Task: estimate the r2SCAN meta-GGA result for lanthanum cobalt aluminum boride (LaCo2Al2B) (P4/mmm).
Answer: quadrupole coupling size (Co) 31.0 MHz, highest NQR line (Co) 6.54 MHz, field gradient Vzz (Al) -0.09 ×10²¹ V/m², field gradient's asymmetry (Al) 0.00, quadrupole coupling size (Al) 0.334 MHz and highest NQR line (Al) 0.100 MHz

Q: What does r2SCAN meta-GGA give for copper iron selenide (CuFeSe4) (P21/c)?
A: The density is 6.26 g/cm³.

Task: estimate the r2SCAN meta-GGA result for intermetallic MgZr2Al (P4/mmm).
Answer: unscreened plasma energy of free electrons 4.08 eV, least unscreened plasma energy over polarisations 3.21 eV, lowest plasmon 15.19 eV, plasmonic quality −ε1/ε2 at 633 nm 0.05, sunlight absorbed by an opaque piece 42 % and daylight through a 10 nm film 26 %

Q: What does r2SCAN meta-GGA give for intermetallic Fe4Ni5Zn (Pmmm)?
A: The electrons per atom (filled shells, Fe 3d) is 6.7, the band centre from the Fermi level (filled shells, Fe 3d) is -3.08 eV, the electrons per atom (filled shells, Ni 3d) is 8.9, the band centre from the Fermi level (filled shells, Ni 3d) is -2.27 eV, the electrons per atom (filled shells, Zn 3d) is 10 and the band centre from the Fermi level (filled shells, Zn 3d) is -7.57 eV.

Q: What does r2SCAN meta-GGA give for copper gold germanide (Cu14AuGe) (Amm2)?
A: The states at the Fermi level is 0.33 per eV per atom.

Q: What does r2SCAN+rVV10 give for Fr2MnTiS4 (Fddd)?
A: The electron density of states mass is 3.2 m_e, the effective density of conduction states at 300 K is 1.4e+20 per cm³, the distance to the next conduction band of its spin is 0.25 eV, the hole mass is 2.9 m_e, the hole density of states mass is 5.0 m_e and the effective density of valence states at 300 K is 2.8e+20 per cm³.

Task: estimate the r2SCAN meta-GGA result for intermetallic Hf4Ir2In5 (P2/m).
Answer: colour CIELAB (L*) 78, colour CIELAB (a*) 0.00, colour CIELAB (b*) 2 and colour CIELAB (C*) 3

Task: estimate the r2SCAN+rVV10 result for orthorhombic platinum dibismuthide.
Answer: formation energy -0.27 eV per atom

Task: estimate the r2SCAN+rVV10 shifted to the HSE06 gap result for potassium thallium uranium selenide (K2TlUSe4) (P2/m).
Answer: refractive index at long wavelengths 2.58, electronic permittivity 6.67, refractive index at 589 nm 2.96, birefringence at long wavelengths 0.547, birefringence at 589 nm 0.751 and onset of direct absorption at 1 per μm 1.31 eV

Task: estimate the r2SCAN meta-GGA result for cobalt aluminum germanide (Co6AlGe) (P4/mmm).
Answer: mean Bader basin volume (Co) 12.0 Å³, mean Bader basin volume (Al) 5.4 Å³ and mean Bader basin volume (Ge) 12.8 Å³

Q: What does r2SCAN meta-GGA give for the 99Ru Mössbauer effect in intermetallic La4RuIn (F-43m)?
A: The isomer shift against Ru metal (Ru) is 0.15 mm/s, the quadrupole coupling (Ru) is 0.55 mm/s, the field gradient Vzz (Ru) is 7.12 ×10²¹ V/m² and the field gradient's asymmetry (Ru) is 0.00.

Task: estimate the r2SCAN meta-GGA result for manganese cobalt antimonide (MnCoSb) (P4/nmm).
Answer: field gradient Vzz (Mn) 0.53 ×10²¹ V/m², field gradient's asymmetry (Mn) 0.00, quadrupole coupling size (Mn) 4.23 MHz, highest NQR line (Mn) 1.27 MHz, field gradient Vzz (Co) -2.66 ×10²¹ V/m² and field gradient's asymmetry (Co) 0.00

Task: estimate the r2SCAN meta-GGA result for intermetallic BaPd2In2 (P4/nmm).
Answer: states at the Fermi level 0.54 per eV per atom

Task: estimate the r2SCAN meta-GGA result for intermetallic CrFe2Ni (I4/mmm).
Answer: site moments (Cr) -2.79 μB, site moments (Fe) 2.74 μB and site moments (Ni) 0.35 μB

Q: What does r2SCAN meta-GGA give for Eu(OH)Br (C2/m)?
A: The electrons per atom (filled shells, H 1s) is 0.3, the band centre from the valence band top (filled shells, H 1s) is -9.05 eV, the electrons per atom (filled shells, Br 4p) is 5.4 and the band centre from the valence band top (filled shells, Br 4p) is -5.38 eV.

Q: What does r2SCAN shifted to the HSE06 gap give for CsLiSO3·2H2O (Cm)?
A: The refractive index at long wavelengths is 1.57, the electronic permittivity is 2.46, the refractive index at 589 nm is 1.58, the birefringence at long wavelengths is 0.031, the birefringence at 589 nm is 0.033 and the Abbe number is 55.

Q: What does r2SCAN meta-GGA give for Sr2PdAuAl4 (Amm2)?
A: The unscreened plasma energy of free electrons is 4.32 eV, the least unscreened plasma energy over polarisations is 3.64 eV, the lowest plasmon is 12.44 eV, the plasmonic quality −ε1/ε2 at 633 nm is 0.31, the sunlight absorbed by an opaque piece is 42 % and the daylight through a 10 nm film is 39 %.

Q: What does r2SCAN meta-GGA give for scandium zinc gallium germanide (ScZnGaGe) (Pmmm)?
A: The mean Bader charge (Sc) is 1.44 e, the mean Bader charge (Zn) is -0.16 e, the mean Bader charge (Ga) is -0.39 e and the mean Bader charge (Ge) is -0.89 e.

Q: What does r2SCAN meta-GGA give for intermetallic Pd3Ag2Al (Cmmm)?
A: The colour CIELAB (L*) is 80, the colour CIELAB (a*) is 2, the colour CIELAB (b*) is 2 and the colour CIELAB (C*) is 2.

Task: estimate the r2SCAN meta-GGA result for intermetallic BaAg3Ga2 (C2/m).
Answer: unscreened plasma energy of free electrons 3.76 eV, least unscreened plasma energy over polarisations 2.89 eV, lowest plasmon 8.73 eV, plasmonic quality −ε1/ε2 at 633 nm 0.94, sunlight absorbed by an opaque piece 32 % and daylight through a 10 nm film 37 %

Q: What does r2SCAN meta-GGA give for intermetallic PaPt5 (F-43m)?
A: The nearest neighbours (Pt–Pt) is 2.63 Å and the nearest neighbours (Pa–Pt) is 3.10 Å.

Task: estimate the r2SCAN meta-GGA result for sodium protactinium uranium nitride (Na4PaU3N8) (R-3m).
Answer: electron mass (in the ab plane) 4.1 m_e and electron mass (along c) 22 m_e

Q: What does r2SCAN meta-GGA give for intermetallic Hf3Pt2CuZn3 (P-62m)?
A: The mean Bader basin volume (Hf) is 13.6 Å³, the mean Bader basin volume (Pt) is 23.9 Å³, the mean Bader basin volume (Cu) is 15.7 Å³ and the mean Bader basin volume (Zn) is 15.0 Å³.

Q: What does r2SCAN meta-GGA give for intermetallic SrPdAg (Cmcm)?
A: The absorption of a small sphere in water (400 to 700 nm) is 32 μm²/μm³ and the absorption of a small sphere in water (700 to 1350 nm) is 6.8 μm²/μm³.